{"formula": "bare Cu(110)", "case": "band of the antisymmetric Cu-N stretch of N bonded to two C and two Cu (mixed with the skeletal bend at N bonded to two C and two Cu; one mode per cell) at the reacting site after the step SiMe3(NMe2) → SiMe3* + NMe2*, 1.1 nm² cell", "xc": "rev-vdW-DF2", "remark": "the product may have lower forms", "mean bond distance of the stretching bonds [Å]": 1.982}
{"formula": "the reaction Sc(CH3)Cp2* + H* → ScCp2* + CH4* on Al/Sc-terminated Al3Sc(111)", "xc": "harmonic transition-state theory on optB88-vdW//rev-vdW-DF2", "remark": "the same calculation in rev-vdW-DF2 missed its lab check on barriers; an adsorbate's ring lies on the surface, and has nearly left its metal; the barrier may be far too high, as the path may not begin at the reactant's lowest pose", "log10 of the forward rate coefficient in s⁻¹ per surface site at 200 °C, for unit coverages of the reactants": -0.5, "log10 of the forward rate coefficient in s⁻¹ per surface site at 300 °C, for unit coverages of the reactants": 2.1, "log10 of the forward rate coefficient in s⁻¹ per surface site at 400 °C, for unit coverages of the reactants": 3.9}